Computed values

PBEsol (partly with r2SCAN force constants) + T-matrix and Boltzmann transport run on 3C-SiC, point defect La_{Si}, charge -1, no free-carrier scattering (remark: the same calculation in r2SCAN missed its lab check on dopants that give free carriers; the defect's scattering is probably a little low; may not be converged in the phonon mesh; from a small supercell, whose images affect the defect strongly) finished: phononic thermal conductivity at 300 K with 1 × 10¹⁷ defects per cubic centimeter = 479 W/m-K, 300 K lattice thermal conductivity at a defect density of 1E18 cm-3 = 455 W/m-K, lattice thermal conductivity at 300 K for a defect concentration of 1 × 10¹⁹ cm⁻³ = 352 W/m-K, κL at 300 K with 1 × 10²⁰ defects/cm³ = 158 W/m-K
r2SCAN + T-matrix and Boltzmann transport run on ZnO, point defect Ge_{Zn}, charge +2, no free-carrier scattering, 1e20 defects/cm³, averaged over directions (remark: this method missed its lab check on dopants that give free carriers) finished: phonon thermal conductivity at 300 K with the defect's mass mismatch but unchanged force constants = 47.9 W/m-K
HSE06 (partly with r2SCAN force constants) + T-matrix and Boltzmann transport run on GaN, point defect Ba_{Ga}, charge -1, no free-carrier scattering, 1e20 defects/cm³, averaged over directions (remark: the same calculation in r2SCAN missed its lab check on dopants that give free carriers; from a small supercell, whose images affect the defect strongly) finished: phonon thermal conductivity at 300 K with the defect's mass mismatch but unchanged force constants = 147 W/m-K
PBEsol (partly with r2SCAN force constants) + T-matrix and Boltzmann transport run on InP, point defect Mo_{In}, charge +1, 2 unpaired electrons, no free-carrier scattering, 1e20 defects/cm³ (remark: the same calculation in r2SCAN missed its lab check on dopants that give free carriers; leaves out scattering by the defect's spin or reorientation) finished: phonon thermal conductivity at 300 K with the defect's mass mismatch but unchanged force constants = 46.7 W/m-K
PBEsol (partly with r2SCAN force constants) + T-matrix and Boltzmann transport run on GaP, point defect F_{P}, charge +2, F relaxed off the site, no free-carrier scattering, 1e20 defects/cm³ (remark: the same calculation in r2SCAN missed its lab check on dopants that give free carriers; the defect's scattering is probably a little low) finished: κL (300 K, defect IFC perturbation only) = 26.0 W/m-K
PBEsol (partly with r2SCAN force constants) + T-matrix and Boltzmann transport run on beta-Si3N4 [P63/m], C on Si's site, charge -2, C relaxed off the site, no free-carrier scattering, averaged over directions (remark: the same calculation in r2SCAN missed its lab check on dopants that give free carriers; the defect's scattering is probably a little low; this method makes the pure crystal's conductivity far too high) finished: phononic thermal conductivity at 300 K with 1 × 10¹⁷ defects per cubic centimeter = 163 W/m-K, 300 K lattice thermal conductivity at a defect density of 1E18 cm-3 = 161 W/m-K, lattice thermal conductivity at 300 K for a defect concentration of 1 × 10¹⁹ cm⁻³ = 146 W/m-K, κL at 300 K with 1 × 10²⁰ defects/cm³ = 91.3 W/m-K, κph (T = 300 K, n_def = 1 × 10²¹ cm⁻³) = 37.6 W/m-K
HSE06 (partly with r2SCAN force constants) + T-matrix and Boltzmann transport run on InN, indium monovacancy (V_In), charge -3, no free-carrier scattering, averaged over directions (remark: the same calculation in r2SCAN missed its lab check on dopants that give free carriers; the defect's scattering is probably a little low; rough, as it's largely extrapolated to long waves; a lower structure may have been missed; this charge state may not be the stable one) finished: κph (T = 300 K, n_def = 1 × 10²¹ cm⁻³) = 10.7 W/m-K
r2SCAN + T-matrix and Boltzmann transport run on cubic AlP, point defect Sn_{P}, charge -1, no free-carrier scattering (remark: this method missed its lab check on dopants that give free carriers; the defect's scattering is probably a little low) finished: phononic thermal conductivity at 300 K with 1 × 10¹⁷ defects per cubic centimeter = 105 W/m-K, 300 K lattice thermal conductivity at a defect density of 1E18 cm-3 = 100 W/m-K, lattice thermal conductivity at 300 K for a defect concentration of 1 × 10¹⁹ cm⁻³ = 81.3 W/m-K, κL at 300 K with 1 × 10²⁰ defects/cm³ = 42.8 W/m-K, κph (T = 300 K, n_def = 1 × 10²¹ cm⁻³) = 14.4 W/m-K